First-principles data

formula	space group	system	method	remark	electron affinity (EA) [eV]
ZrS2 (zirconium disulfide)	-	(001)-oriented film, about 13 Å thick, with Te for the outermost S	HISS+SOC	doubtful: the k-points may have missed a band edge, or a crossing of bands	4.98
SnTiO3	P21/m	(0 1 0) facet, 3.7 Å film	DFT-HSE06	-	2.60
CsBeBr3	Cmc21	(0 1 0) facet, 7.1 Å film	DFT-HSE06	-	1.31
FrZnAs	P-6m2	(11-20) facet, 6.4 Å film	r2SCAN+SOC	-	2.26
Li2O	Fm-3m	(311) surface, 18.0 Å film	r2SCAN+D3(BJ)-ATM	-	1.22
PbN3Br	Pnma	(0 1 0) facet, 4.2 Å film	HISS	-	3.09
SrThBr6	Pmma	nanosheet, 2 layers	rVV10	-	4.40
Rb2NaRhBr6	-	(10-10)-oriented film, about 13 Å thick (on the ordered crystal's own axes), with Tl for the outermost Rb	DFT-HSE06	-	3.92
Hf2TiS4Se2	-	neutral Se-on-S antisite (Se(S)) (next to 2 Hf and 1 Ti) in a sheet, 27-atom cell	optPBE-vdW	-	5.60
SnPS3	-	nanosheet	vdW-DF	-	4.06
Ni5O8	C2/m	(1 0 0) facet, 13.5 Å film	r2SCAN+rVV10	not the ground state	5.04
YZnAsO	R-3m	(11-20) facet, 9.8 Å film	DFT-HSE06	-	2.70
LiBa2CuP2	P-6m2	(11-20) surface, 4.3 Å film	DFT-PBEsol	-	1.66
ilmenite-type calcium stannate	-	(10-11) facet, 4.5 Å film	r2SCAN+rVV10+SOC	-	1.78
CsZnInCl6	P312	(11-20) surface, 12.9 Å film	BEEF-vdW	-	4.11
NaCdAs	Pnma	(0 0 1) facet, 16.0 Å film	DFT-HSE06	-	3.04